DFT results

Calculations on the reaction GeH4(g) → GeH3* + H* (dissociative adsorption) at two bonded surface atoms (bare Si and bare Si) on H/Si(110) surface, H-covered everywhere but the reaction site (cell cross-section 1.25 nm² parallel to the surface) with r2SCAN+rVV10 yield a R(Ge-Si) in the transition-state geometry, new bond of 2.98 Å, a R(H-Si) in the transition-state geometry, new bond of 1.60 Å, a d(Ge–H) at the TS (bond cleaved) of 1.83 Å and a lower bound on ν_imag at the transition state of 276 1/cm.

With r2SCAN+rVV10, we obtain for the reaction Ge2H6(g) → GeH3* + GeH3* (dissociative adsorption; GeH3 goes to the Si atom and GeH3 to the Ge atom) at the two atoms of one dimer (bare Si and bare Ge) on otherwise H-covered Si0.5Ge0.5(001)-2×1, strained to the lattice of Si (−2.0%) (2.36 nm² cell) (remark: one random arrangement of the alloy) a R(Ge-Si) in the transition-state geometry, new bond of 2.88 Å, a transition-state interatomic distance of the Ge–Ge bond made in the reaction of 2.77 Å, a R(Ge-Ge) in the transition-state geometry, bond broken of 2.65 Å and a lower bound on ν_imag at the transition state of 208 1/cm.